| Formula | Symmetry | System | Theory | Remark | Result |
|---|---|---|---|---|---|
| BN₂Sc | R3, #146 | - | PBE+D3(BJ) | - | mass per unit volume 2.983 g/cm³; mean nearest-neighbor separation 1.612 Å; unit-cell parameter a 4.963 Å; lattice parameter c 19.68 Å; mean bond length between the Sc site and its 3 nearest neighbours 2.044 Å |
| FTa₂ | Fmmm, #69 | - | PET-MAD-S 1.6 (machine-learned potential) | - | ΔE_f -1.05 eV per atom |
| CdMgTe₂ | R3̄m, #166 | - | LDA (VWN) | doubtful | N(E) within ~0.2 eV of E_F 0.224 states/eV per atom |
| Ge₇Si₃ | R3m, #160 | - | DFT (LDA) | - | electron effective mass m* 0.26 m0 |
| N₄Nb₂TaV | P6̄m2, #187 | P-6m2 order with 9% unlike pairs | DFT-PBEsol | - | N(E) within ~0.4 eV of E_F 0.171 states/eV per atom; relative energy taking the P3m1 atomic ordering with 9% unlike-species pairs as zero -0.142 meV atom⁻¹ |
| BInP₂ | C2/m, #12 | - | DFT-PBE | doubtful: the result may have an error that comes from the set-up or the analysis | In-site bond distance averaged over the first neighbor shell 2.407 Å |
| CaRuO₃ (calcium ruthenium trioxide) | I4/mcm, #140 | - | DFT (LDA) | - | N(E) within ~0.2 eV of E_F 0.845 states/eV per atom; spin polarization near E_F -17.18 %; largest local spin magnetic moment μ_spin 0.601 μ_B |
| Al₂NiRu | Cmmm, #65 | - | vdW-DF-cx | - | N(E) within ~0.4 eV of E_F 0.274 states/eV per atom |
| PbAl2ZrO6 | P4/mmm | - | DFT-PBEsol | - | electron effective mass m* 0.68 m0 |
| Al₃Ga₅N₈ | Cm, #8 | -1.2% biaxial strain in the (001) plane | DFT-PBE | - | electron effective mass m* 0.23 m0 |
| PdHfO3 | R-3 | - | PET-OMat-S (machine-learned potential) | - | softest optical mode frequency at q = 0 (negative if unstable) 101.6 1/cm |
| Mo₂W | P3̄m1, #164 | +1% biaxial strain in the (0001) plane | PET-MAD-S 1.6 (machine-learned potential) | - | strain energy E_s 3.694 meV atom⁻¹; mean in-plane normal stress in the tension-positive convention 3.720 GPa |